Simulation summary

Formula, System, Functional, Remark, Absolute IR intensity A per cell (E-field perpendicular to the surface) [km/mol]
α-cristobalite SiO2(101) slab bearing 4.9 single silanols (≡Si-OH) per square nanometer of surface, "band of the antisymmetric Mo-Cl stretch of Cl bonded to Mo (the higher in wavenumber of 2 such; one mode per cell) at the reacting site before the step O-MoCl4* + AlEt3 → O-MoEtCl3* + AlEt2Cl (earlier: MoCl5 binds at O-H and loses Cl as HCl), 1.6 nm² cell", rev-vdW-DF2, not checked against measurements, 0.3